First-principles data

When SrCdF4 in P4/mmm is calculated with r²SCAN (remark: doubtful: the cell and its end members may not have kept one structure), the enthalpy of mixing ΔH_mix from the Fm-3m end members CdF2 and SrF2 is 27.39 meV per atom.